First-principles data

With r²SCAN, we obtain for a (112)-oriented surface of CaZr(AsO₄)₂ (#119) (terminated by 2 O, with O beneath) a surface energy of 1.40 J/m².
With r2SCAN+rVV10, we obtain for a (110)-oriented surface of Ca₃AsBr₃ (#221) (terminated by half a plane of Ca₂Br₂, with CaAsBr beneath) a surface energy of 0.63 J/m².
With r2SCAN+rVV10, we obtain for the (100) surface of Po (Pm-3m) (ending in Po over Po) a surface energy of 0.34 J/m².
Calculations on a (20-1)-oriented surface of Sc₅TaC₄ (#12) (terminated by half a plane of Sc, with Sc and 2 C beneath) with r²SCAN yield a surface energy of 1.93 J/m².
Calculations on a (110)-oriented surface of Ag₂ZrF₆ (#136) (F-terminated, with 2 F beneath) with r²SCAN yield a surface energy of 0.23 J/m².
Calculations on the (001) surface of CuScOSe (P4/nmm) (ending in half a plane of Cu over Se) with r²SCAN yield a surface energy of 0.81 J/m².
With r2SCAN+rVV10, we obtain for a (10-1)-oriented surface of C₁₇H₉Cl₂NO₃Pb (#2) (terminated by HCl (out of C₂OH₂Cl), with H (out of CH₂), CH (out of CH₂), C₂OH (out of C₂OH₂Cl) and C beneath) a surface energy of 0.20 J/m².
With r2SCAN+U, we obtain for the (010) surface of Li2FeSiO4 (Pmn21) (ending in 2 Li over 2 O) a surface energy of 0.54 J/m².